Simulation summary

Within r2SCAN+rVV10, the LiSbO$_3$ (11$\bar{2}$6) surface (R3c) (remark: may be polar) is found to have a specific surface energy of 1.94 J/m2.
The (100) surface of Sc2OsPb (Fm-3m) was studied in r2SCAN meta-GGA, where its specific surface energy equals 0.70 J/m2.
Within r2SCAN meta-GGA, the (114) surface of Nb3Ni3Ga2 (Cmcm) (no spin) is found to have a specific surface energy of 1.95 J/m2.
Within r2SCAN meta-GGA, the Mg$_2$GaSbN$_4$ (230) surface (Pc) is found to have a specific surface energy of 1.58 J/m2.
the hexagonal Sb$_2$Te (0001) surface (P$\bar{3}$m1) was studied in rev-vdW-DF2, where its specific surface energy equals 0.24 J/m2.
the Tc$_3$FeGa$_4$ (104) surface (P4/mmm) was studied in r2SCAN meta-GGA, where its specific surface energy equals 1.35 J/m2.
the SrPt$_2$As$_2$ (010) surface (P2$_1$/c) was studied in r2SCAN meta-GGA, where its specific surface energy equals 0.70 J/m2.
the RbPd$_4$S$_2$ (210) surface (P4$_2$/mnm) was studied in r2SCAN meta-GGA, where its specific surface energy equals 0.51 J/m2.
Within r2SCAN+rVV10, the (100) surface of rock-salt HoTe (Fm-3m) is found to have a specific surface energy of 0.47 J/m2.
Within r2SCAN meta-GGA, the ErCuPb (10$\bar{1}$3) surface (P6$_3$mc) is found to have a specific surface energy of 1.27 J/m2.
Within r2SCAN meta-GGA, the Rh$_6$AgGa$_5$ (132) surface (Cmmm) is found to have a specific surface energy of 1.61 J/m2.
the CaPdF$_4$ (001) surface (I4/mcm) was studied in r2SCAN meta-GGA, where its specific surface energy equals 0.54 J/m2.
Within r2SCAN meta-GGA, the Ti$_2$Be$_2$Ga (111) surface (Cmmm) is found to have a specific surface energy of 2.22 J/m2.
Within r2SCAN meta-GGA, the (112) surface of ZrGaGe (I41/amd) is found to have a specific surface energy of 1.21 J/m2.
The (0001) surface of Bi3InTe6 (R3m) was studied in r2SCAN+rVV10, where its specific surface energy equals 0.16 J/m2.
Within r2SCAN meta-GGA, the Ca$_2$Nb$_3$O$_8$ (100) surface (C2/m) is found to have a specific surface energy of 0.95 J/m2.
Within r2SCAN meta-GGA, the CoN (331) surface (F$\bar{4}$3m) (spin-unpolarized) is found to have a specific surface energy of 1.45 J/m2.
Within r2SCAN meta-GGA, the NiVTe$_2$ (01$\bar{1}$1) surface (P$\bar{3}$m1) is found to have a specific surface energy of 0.46 J/m2.
Within r2SCAN meta-GGA, the Ba$_4$SrSn$_{11}$O$_{16}$ (10$\bar{1}$) surface (Pm) is found to have a specific surface energy of 0.43 J/m2.
The (112) surface of AgInSiSe4 (I-4) was studied in r2SCAN+rVV10, where its specific surface energy equals 0.58 J/m2.
the Ti$_3$N$_2$ (010) surface (Immm) was studied in r2SCAN meta-GGA, where its specific surface energy equals 1.84 J/m2.
The (110) surface of chalcopyrite CuBSe2 (I-42d) was studied in DFT (PBEsol), where its specific surface energy equals 0.34 J/m2.
Within r2SCAN meta-GGA, an AgCo3N(111) slab (Pm-3m, cubic) is found to have a specific surface energy of 1.74 J/m2.
Within r2SCAN+rVV10, the (100) surface of ThTaN3 (Pnma) is found to have a specific surface energy of 1.76 J/m2.
the La$_{16}$CuO$_{16}$Se$_3$S$_8$ (001) surface (Cm) was studied in r2SCAN meta-GGA (remark: may be polar), where its specific surface energy equals 0.75 J/m2.
Within r2SCAN meta-GGA, the Ti$_2$Mn$_3$Ge (21$\bar{3}$0) surface (P6$_3$/mmc) is found to have a specific surface energy of 1.83 J/m2.
Experiment gives CdO (Fm-3m) a mean surface energy of 0.5 J/m² (rough surface enthalpy from heat of dissolution of powder, heat of solution calorimetry). The (100) surface of CdO (Pm-3m) was studied in r2SCAN meta-GGA (remark: perhaps lowered by a distortion), where its specific surface energy equals 0.78 J/m2.
The (101) surface of Cu11In9 (P2/m) was studied in r2SCAN meta-GGA, where its specific surface energy equals 1.02 J/m2.
Within r2SCAN+rVV10, the In$_2$MoO$_6$ (01$\bar{1}$1) surface (P321) is found to have a specific surface energy of 1.20 J/m2.
Within r2SCAN meta-GGA, the LaIr$_3$ (10$\bar{1}$1) surface (R$\bar{3}$m) is found to have a specific surface energy of 1.80 J/m2.
the Co$_2$AsTe$_2$ (0001) surface (P6$_3$/mmc) (spin-unpolarized) was studied in DFT (PBEsol), where its specific surface energy equals 0.15 J/m2.
Within r2SCAN+rVV10, the ordered Ge$_{0.0625}$Si$_{0.9375}$F$_4$ (100) surface (P$\bar{4}$3m) is found to have a specific surface energy of 0.12 J/m2.